Simulation summary

Zr2O in Pnnm / MACE-MPA-0 (machine-learned potential) (remark: doubtful: it relaxed to a cell whose proportions differ from the given one's by over 8%) / bulk modulus: 179 GPa